Task: estimate the DD-r2SCAN result for Sc on Hf's site next to interstitial H in monoclinic HfO2 [P21/c] (in its lowest form at each charge) (remark: the pair may not be bound; not checked against measurements).
Answer: relaxation volume of the defect with charge -2, electron chemical potential at the VBM 6.7 Å3, defect relaxation volume in charge state -2 at E_F = E_CBM 4.2 Å3, linear strain dependence of the formation energy under in-plane biaxial tension on (001), defect charge -2, Fermi level pinned at the valence band edge -125 meV/% and strain derivative of the defect formation energy under uniaxial tension along [100], charge state -2, Fermi level at the VBM -151 meV/%

Q: What does PBEsol on HSE06 geometries give for Si on Hf's site (charge 0; 1.9 Å into the amorphous HfO2 from the SiO2/HfO2 interface nearest the channel's lower face; nearest its centre are Si at 0.0 Å, O at 1.6 Å and O at 1.6 Å) in a stack of HfO2 on SiO2/Si(001) (remark: atoms' shifts narrowly missed their lab check; one small model of the interface; includes a wider rearrangement of the stack)?
A: The defect-induced initial-state O 1s binding-energy shift for one atom 1.6 Å from the defect center (lower-valued of 2 site types at that distance) is 0.04 eV, the change in O 1s binding energy on introducing the defect (initial-state model, single atom, higher in value of 2 kinds of site 1.6 Å from the defect centre) is 0.10 eV, the defect-induced initial-state O 1s binding-energy shift for one atom 1.7 Å from the defect center (lower-valued of 2 site types at that distance) is 0.45 eV, the change in O 1s binding energy on introducing the defect (initial-state model, single atom, higher in value of 2 kinds of site 1.7 Å from the defect centre) is 0.93 eV, the defect-induced initial-state Si 2p CLS of a single atom at 3.0 Å from the centre of the defect is 0.67 eV and the defect-induced initial-state Hf 4f CLS of a single atom at 3.2 Å from the centre of the defect is -0.03 eV.